orthorhombic Ni2Ir3GeSi4 (space group Amm2) | LDA (remark: doubtful: it includes the strain energy of another functional's geometry) | formation energy: -0.3 eV per atom
monoclinic ZrCu2S3 (space group Cc) | PBEsol | mean distance from the Zr site to its 4 nearest neighbours: 2.429 Å
tetragonal FeMnYGe2 (space group I-4m2), +1.5% biaxial strain in the (001) plane | PBEsol+DMFT | largest lasting moment of a d shell in the paramagnet: 2.380 μB | largest instantaneous moment of a d shell: 2.852 μB
monoclinic CoI3 (space group C2/m), +1.6% uniaxial strain along [010], other dimensions held | r2SCAN+rVV10 | energy relative to the unstrained cell: 1.409 meV/atom | uniaxial stress, positive in tension: 0.963 GPa
hexagonal Pt2Ge (space group P63/mmc) | PBEsol | volume: 15 Å³ per atom
Ge6SnSi3C6 (space group Pm), -1% biaxial strain in the (001) plane | r2SCAN (remark: doubtful) | hole mass (harmonic mean over directions): 0.470 m_e
MoTa2W5 (space group Pm) | HSE03 | calculated band gap: 0.0 eV
rhombohedral Sn2GeS6 (space group R-3) | rev-vdW-DF2 | mean electron effective mass: 0.39 electron masses
rhombohedral In2Pd4LuMg (space group R-3m), +0.75% uniaxial strain along [0001] | PBEsol | calculated band gap: 0.0 eV
tetragonal Al4Ni3Ru (space group P4/mmm) | PBEsol | formation energy: -0.7 eV per atom
SnGe6Se3Te4 (space group R3m) | SCAN+rVV10 | calculated band gap: 0.3 eV
tetragonal Ga2ZnTa (space group P4/mmm) | MS2 | density of states within about 0.2 eV of the Fermi level: 0.493 states/eV per atom